DFT results

1. Hf4TeSe3 (Cc, no. 9), Cc configuration, 50% heteroatomic pairs: PET-MAD-S 1.6 (machine-learned potential) transverse speed of sound in a polycrystal 2.269 km/s, elastic Debye temperature 275.9 K
2. Ge5Si4C (Imm2, no. 44): GFN1-xTB (tight binding) density of states within about 0.2 eV of the Fermi level 0.067 states/eV per atom
3. Ca2LuNi7P3 (I-4m2, no. 119): MACE-MPA-0 (machine-learned potential) elastic constant C44 49.94 GPa, Poisson's ratio (Hill average) 0.321, longitudinal speed of sound in a polycrystal 5.225 km/s, transverse speed of sound in a polycrystal 2.685 km/s, elastic Debye temperature 364.0 K
4. Cd3Be2SSe4 (R3m, no. 160): DFT (PBEsol) formation energy -0.57 eV per atom
5. Ta3MoN2 (P-3m1, no. 164), P-3m1 configuration, 25% heteroatomic pairs: PET-OMAD-S (machine-learned potential) transverse speed of sound in a polycrystal 2.565 km/s, elastic Debye temperature 366.4 K
6. GaPO4 (P6222): hybrid DFT (HSE06) formation energy -2.28 eV per atom; vs experiment: GaPO4 (trigonal, P3121): formation enthalpy -1413 kJ/mol
7. TaMo2B2 (P4/mbm), +0.8% biaxial strain in the (001) plane: DFT (r2SCAN) lattice constant a 6.139 Å, lattice constant c 3.159 Å, density 11.01 g/cm³, mean distance to the nearest neighbour 2.220 Å, shortest distance from Mo to its first shell of neighbours 2.387 Å, longest distance from Mo to its first shell of neighbours 2.448 Å
8. CoOF (P41212, no. 92), spiral order, spins rotating in 90° steps: DFT (PBEsol) largest spin moment on one atom 1.670 μB, energy relative to the parallel start -39.51 meV per Co atom